Simulation summary

According to HSE03+SOC, Mo4 Pt3 Rh1 in Amm2 has a computed band-gap energy of 0.0 eV.
According to r2SCAN, Ag1 Cu1 Ge1 Hg1 Se4 in I-4 (+1% isotropic strain within the (100) plane) has a lowest Γ-point phonon frequency excluding acoustic modes (imaginary reported as negative) of 24.92 cm-1.
At the HSE06 level, Ag2 Mg1 Y1 in Fm-3m shows a computed band-gap energy of 0.0 eV.
According to LDA, Cl4 Cu2 Zn1 in P-42m (with the lattice vectors of Cu2ZnBr4) has a computed direct gap Eg,dir of 1.146 eV.
According to vdW-DF3-opt2, Te2 Zr1 in R-3m (under uniaxial strain of -2.4% in the [11-20] direction) has a V/N of 31 A^3/atom.
At the SevenNet-l3i5 (machine-learned potential) level, FeN2 in Pnnm shows a lowest Γ-point phonon frequency excluding acoustic modes (imaginary reported as negative) of 161.3 cm-1.
At the SOGGA level, ordered Sr0.5Ca1.5AuSb in P-4m2 shows a transverse sound velocity vt of the polycrystalline aggregate of 2.067 km/s and a θD^el of 230.6 K.
At the PBEsol level, Ga1 Ge1 O3 in P-31m shows a static dielectric constant κ of 9.
According to PBEsol, ordered SrSe0.5Te0.5 in R-3m has a lowest Γ-point phonon frequency excluding acoustic modes (imaginary reported as negative) of 97.54 cm-1, a Tr(κL)/3 at 300 K of 6.767 W/m-K, a κph(300 K) perpendicular to the c axis of 6.470 W/m-K, a κph ∥ c at 300 K of 7.360 W/m-K and an average κL at 300 K (isotopically pure) of 7.008 W/m-K.
According to DD-r2SCANH, Ag2 Au2 O4 Pb1 Sn1 in C2 has a computed band-gap energy of 1.7 eV.
At the SG4 level, Ga1 Ge1 Sb1 in R-3m shows an electronic DOS in a window of about ±0.2 eV centered on the Fermi energy of 0.121 states/eV per atom.
According to HSE06, Pb3 Si3 Sn2 in Amm2 has a V/N of 31 A^3/atom.
At the PBEsol level, Ni3 Pt1 Si2 in P4mm shows a V/N of 12 A^3/atom.
At the r2SCAN+D3(BJ)-ATM level, Cs1 S2 Sc1 in P63/mmc (at a pressure of 6 GPa) (remark: without LO-TO splitting) shows a maximum zone-center phonon frequency (no LO-TO splitting) of 402 cm-1.
At the r2SCAN level, Cd2 Mg1 Pb1 Se6 Zn2 in Cm shows a density of 5.481 g/cm³, an average nearest-neighbor distance of 2.545 Å, a unit cell dimension a of 15.38 Å, a lattice parameter b of 4.213 Å, a cell parameter along the c axis of 10.63 Å and an interaxial angle β in the conventional cell of 111.0 degrees.
At the HSE12s+SOC level, FeSi-type PdAl (remark: without LO-TO splitting) shows a maximum zone-center phonon frequency (no LO-TO splitting) of 336 cm-1.